According to HSE06+rVV10 on r2SCAN+rVV10 geometries, isolated Hf atom on a suspended pristine 1H-MoSe2 monolayer (where it lands, in a periodic sheet of 81 atoms) has a highest occupied level relative to vacuum on the atom side of -4.38 eV and an E_LUMO vs. vacuum level on the side with the atom of -3.66 eV. According to r2SCAN+rVV10, the etch step (*Ge)2(*GeH)SiH + H2O(g) → (*Ge)(*GeH)SiH(OH) + *GeH (H2O breaking the Si-Ge back bond) on Si0.5Ge0.5(100)-(2×1), with one H on each dimer atom (at the Si that starts bonded to H at 1.49, Ge at 2.38, Ge at 2.39 and Ge at 2.45 Å, whose 2.39 Å bond breaks, 1.22 nm² cell) (remark: one random arrangement of the alloy; so low a frequency is only rough) has a lower limit for the imaginary reaction-coordinate frequency of the activated complex of 183 cm-1. According to r2SCAN+rVV10, anatase-phase TiO2 with 1 Ti replaced by Ca and 2 O replaced by F in a cell of 8 formula units (lowest arrangement found, stress-free, space group P-42m, the ideal anatase cell's axes a ≤ b) (remark: this method missed its lab check) has a polar soft-mode frequency ωSM along a of 190 cm-1, a polar soft-mode frequency ωSM along b of 190 cm-1, a frequency of the c-polarised soft phonon of 262 cm-1, a soft-mode fraction of the ionic dielectric tensor component ε_ion,aa of 0.21, a ratio of the soft-mode dielectric strength to the ionic permittivity along b of 0.21 and a soft-mode dielectric strength normalised to the sum over all polar phonons (E ∥ c) of 0.15. At the HSE06 on r2SCAN geometries level, an O atom (bonded to 2 In and 2 Zn at 1.99 to 2.18 Å) in a-In–Ga–Zn–O with cation ratio In:Ga:Zn = 1:1:4 (defect-free, quenched sample 4) (remark: such values missed their lab check; a learned potential made the glass; the sign means little, as η is near 1) shows a ¹⁷O quadrupole coupling C_Q (eQV_zz/h) of 2.17 MHz. According to r2SCAN + harmonic transition-state theory, F diffusing interstitially in orthorhombic TiSi2 (Fddd, orthorhombic) (with a the shortest axis and c the longest, in the fastest direction, along [100], under 1 bar each of HF and H2, as if the solution stayed dilute and no compound formed) (remark: not checked against measurements) has a log10 P (permeability in atoms/m/s, T = 100 °C) of -22.0, a log10 P (permeability in atoms/m/s, T = 400 °C) of -4.4 and a log10 P (permeability in atoms/m/s, T = 800 °C) of 3.9. At the PBEsol level, Cu5/(NH2 + H)/Si(100)-(2×1) (one pair on each dimer, all NH2 on the same side of the row) (unreacted with the surface) (remark: the same calculation in r2SCAN+rVV10 missed its lab check; an atom lies within the surface; may include a change of the surface itself; rests on an intact structure that is metastable against reacting with the surface) shows an energy of the heaped or upright form less the flat-lying form of -0.19 eV. According to r2SCAN with HSE06 band edges, Sn substituting for Pb in orthorhombic perovskite ZrPbO3 (Pbam, orthorhombic) (on the 4g site with 4 O neighbours at a mean 2.50 Å, with the pure elements as reservoirs) (remark: not checked against measurements) has a defect formation enthalpy with the Fermi energy at midgap of 0.27 eV and an equilibrium charge state for a mid-gap Fermi level of 0.00 e. At the HSE06 level, O vacancy near the amorphous HfO2/amorphous In2O3 interface (6.5 Å into the amorphous In2O3 from interface 2, at a site bonded to 4 In) (remark: one site in one model) shows a net spin magnetic moment in charge state +1 of 1 Bohr magnetons, a shortest In-In distance across the vacancy in charge state +1 of 3.21 Å and a highest Hirshfeld atomic spin density, on In, q = +1 of 0.26 Bohr magnetons. At the rev-vdW-DF2 level, O2_ads → 2 O_ads on Ru(0001) (preadsorbed Cp, 1.9 nm⁻²) (1.59 nm² cell) (remark: not checked against measurements; an adsorbed state may be short-lived) shows a ΔE_rxn (species adsorbed separately) of -3.60 eV. At the LDA level, SrTiO3 in its perovskite form ((001) film clamped to the lattice of CaRuO3, space group I4cm, pseudocubic axes a ≤ b, single domain at 0 K and fixed strain) (remark: the same calculation in r2SCAN+rVV10 missed its lab check; the cell is polar, so this may be a frozen ferroelectric's response; omits the quantum motion that keeps real SrTiO3 non-polar) shows an average total (electronic + ionic) dielectric constant of 89.7, a static relative permittivity along the film normal of 84.0, a zero-frequency relative permittivity along a of 92.5, a static dielectric constant along b of 92.5 and a static dielectric constant along c of 84.0. According to transition-state theory on r2SCAN-D4//PBE0-D3(BJ), the gas-phase reaction Se(OiPr)2 → Se(OH)(OiPr) + propene (remark: not checked against measurements) has a log10 of the HPL rate constant k∞ in s⁻¹ at 200 °C of -8.1, a log10 of the HPL rate constant k∞ in s⁻¹ at 300 °C of -4.2 and a log10 of the HPL rate constant k∞ in s⁻¹ at 400 °C of -1.5. According to HSE06-D3(BJ) on r2SCAN+rVV10 geometries, the parallel ZrS2 (top)/GaSe (bottom) heterobilayer switched from AbbA BcA to AbbA CaB stacking by interlayer sliding (sites lettered from the bottom, anions in capitals, strained to a common lattice) (remark: not checked against measurements) has a shift in the vacuum electrostatic potential step, Δ(V_above − V_below) of 38.3 mV and a switchable out-of-plane polarization P_2D (half the absolute change in dipole per area) of 0.169 pC/m. At the r2SCAN+rVV10//rev-vdW-DF2 level, surface decomposition of CH3F* to CH3* + F* on the Al termination of RuAl(100) (remark: not checked against measurements) shows a ΔE_rxn (species adsorbed separately) of -2.65 eV. According to PBEsol, Al diffusing interstitially in β-Ga2O3 (C2/m, monoclinic) (path: the lowest for long-range travel along one line, charge +3) (remark: a rival form or path lies close; not checked against measurements) has a lowest principal value of the elastic dipole difference, saddle point minus orientation-averaged ground state (positive = expansive) of -9.4 eV, an intermediate principal value of the saddle-point elastic dipole tensor relative to the orientation-averaged ground state (positive = expansive) of 2.5 eV and a highest principal value of the activation elastic dipole tensor (saddle point minus orientation-averaged ground state, positive for expansion) of 6.6 eV. According to r2SCAN with HSE06 band edges, Ta substituting for Al in monoclinic Al3YN4 (Cm, monoclinic) (an ordered alloy, on the 2a site with 4 N neighbours at a mean 1.95 Å) (remark: spin-orbit coupling matters here, and is left out; less sure for a partly filled d or f shell; the host's gap may be too narrow) has a (+1/+2) double donor level above the valence band of 2.92 eV, a (+1/+2) double donor level below the conduction band of 0.79 eV, a (0/+1) donor level above the valence band of 3.40 eV and a (0/+1) donor level below the conduction band of 0.31 eV. At the ωB97M-V//ωB97X-D3(BJ) level, the gas-phase dissociation Si(vinyl)2⁺ → Si(vinyl) + C2H3⁺ (remark: not checked against measurements) shows a D(0 K) of 4.41 eV. At the transition-state theory on RPBE//r2SCAN+rVV10 level, the reaction SiH3CH3(g) → SiH2CH3* + H* (dissociative adsorption) at the two atoms of one dimer (bare Si and bare Si) on clean Si0.75Ge0.25(001)-2×1 (2.41 nm² cell) (remark: r2SCAN+rVV10 missed its lab check on barriers; one random arrangement of the alloy) shows a log10 of the number of barrier crossings per second per free site from the gas at 1 Torr, 400 °C of -1.0, a log10 of the number of barrier crossings per second per free site from the gas at 1 Torr, 600 °C of -0.3, a log10 of the number of barrier crossings per second per free site from the gas at 1 Torr, 800 °C of 0.2 and a log10 of the number of barrier crossings per second per free site from the gas at 1 Torr, 1000 °C of 0.6. According to rev-vdW-DF2, SiI4 on the bare copper (111) surface (coverage 1.14 per nm², reacted: split into SiI (on Cu) and 3 × I (on Cu), 3 I-Si bonds opened) has a shortest Si-Cu bond length between adsorbate and surface of 2.26 Å. At the PBEsol level, cubic Laves phase LaAl2 (Fd-3m, cubic) (r2SCAN structure) shows an average Fermi velocity of 4.31 ×10⁵ m/s. At the r2SCAN+rVV10+SOC level, I adatom on a freestanding 2H-WS2 monolayer (remark: such values missed their lab check) shows a (0/+1) donor level above the valence band of -0.35 eV, a (0/+1) donor level below the conduction band of 2.06 eV, a defect level ε(+1/0) with respect to the vacuum level of -6.08 eV, a (-1/0) acceptor level above the valence band of 1.21 eV, a (-1/0) acceptor level below the conduction band of 0.50 eV and a defect level ε(0/-1) with respect to the vacuum level of -4.51 eV. According to transition-state theory on rev-vdW-DF2//r2SCAN+rVV10 (no better than guessing on published processes), the initial uptake of GaCl3 with no inhibitor on bare Mo(110) vs. a-Al2O3 (7.2 OH/nm²) (precursor at 10 Pa) (remark: this method missed its lab check on sticking probabilities; first steps on ideal surfaces, not a film's selectivity; one patch of a glass that a learned potential made; the slab has a lower form; this approach missed its lab check on selectivity; uptake on Al2O3 may be too high; uptake on Mo(110) may be too high) has a log10 of the uptake rate ratio of Mo(110) to Al2O3 at 150 °C of 0.0 and a log10 of the uptake rate ratio of Mo(110) to Al2O3 at 250 °C of 0.6. At the HISS level, N_O in amorphous Ga-Zn oxide (Ga:Zn = 1:5) (at an O site originally bonded to Zn at 1.82 Å, Zn at 2.05 Å, Zn at 2.12 Å, Zn at 2.18 Å) (remark: a learned potential made the glass; not checked against measurements, and a related check on crystals missed; one site in one model) shows a (-1/+1) transition level below the conduction band of 1.68 eV and a (-1/+1) transition level above the valence band of 1.70 eV. According to ωB97M-V//ωB97X-D3(BJ), gaseous MoF4(SH) (name: tetrafluoro(sulfanyl)molybdenum) (remark: not checked against measurements) has an adiabatic electron affinity of 3.03 eV. According to rev-vdW-DF2//r2SCAN+rVV10, the reaction Ru(EtCp)2 → C14H17Ru* + H* (by C-H scission; Ru(EtCp)2 = bis(ethylcyclopentadienyl)ruthenium) at a full inhibitor layer of acetic acid (bound by AcOH → C2H3O2* + ½ H2; 7.4 per nm²) on bare W(110) surface (1.48 nm² cell) (remark: not checked against measurements; from a constrained structure, not a true saddle; the inhibitors move aside, over an unknown barrier) has an ETS − E(separated reactants) of 3.38 eV, an activation barrier relative to the adsorbed state of 3.88 eV and a change in transition-state energy due to the inhibitor (inhibited − uninhibited, most favorable site on each) of 6.83 eV.